{"compound": "amorphous Ge12As31Sb22Te35", "method": "r2SCAN with HSE06's shift", "remark": "a learned potential made the glass", "refractive index at 1550 nm": 4.897}
{"compound": "amorphous Ge23In10Te67", "method": "r2SCAN with HSE06's shift", "remark": "a learned potential made the glass", "refractive index at 1550 nm": 4.480}
{"compound": "amorphous As27Te49Se24", "method": "r2SCAN with HSE06's shift", "remark": "a learned potential made the glass", "refractive index at 1550 nm": 4.250}
{"compound": "amorphous Ge29As26Te15Se30", "method": "r2SCAN with HSE06's shift", "remark": "a learned potential made the glass", "refractive index at 1550 nm": 3.460}